DFT results

LaAu4Sn3 in P4/mmm by DFT-HSE06 → computed VBM–CBM gap 0.0 eV